crystal  symmetry  case  theory  result  measured
Cr2VMo2O12  Pbcn  -  r2SCAN meta-GGA  rigidity modulus 39 GPa; elastic modulus (E) 89 GPa  -
orthorhombic tantalum technetium boride (Ta2TcB2)  Cmmm  (111) surface plane  RPBE  non-dissociative N2 adsorption energy with the RPBE functional -0.61 eV  -
TlYS2  R-3m  (0001) surface  HSE06, with the vacuum from r²SCAN+rVV10  ionisation energy (IE) of the most stable crystal face calculated with HSE06 4.15 eV  -
InP  P42/mnm  -  HSE06 hybrid DFT  computed min. direct gap 1.56 eV  InP (F-43m): band gap 1.35 eV (300 K)
orthorhombic intermetallic Co2Ni  Pnma  -  r2SCAN meta-GGA  magnetization M 1.46 μB/atom  -
NaCa2Mg8Rh4  I4/mmm  (103) surface  r2SCAN meta-GGA  specific surface energy 0.93 J/m^2  -
tetragonal lithium yttrium iodide (LiY2I3)  I4/mmm  -  r2SCAN meta-GGA  volume per atom 32.6 A^3/atom  -
tetragonal cesium strontium nitride (CsSr5N10)  P4/mmm  -  DFT (PBEsol)  rigidity modulus 21 GPa; elastic modulus (E) 55 GPa  -
tetragonal titanium tin oxide (TiSn6O8)  I-4  (123) surface plane  r²SCAN+rVV10  specific surface energy 0.58 J/m^2  -
K2PtTe3  C2/m  (131) surface  r²SCAN+rVV10  specific surface energy 0.32 J/m^2  -
monoclinic magnesium gallium tin oxide (Mg3Ga2SnO8)  P2/m  (001) surface plane  r2SCAN meta-GGA  IP 7.25 eV  -
tetragonal intermetallic Hf3Bi2  I4/mmm  -  optB86b-vdW  volume per atom 24.2 A^3/atom  -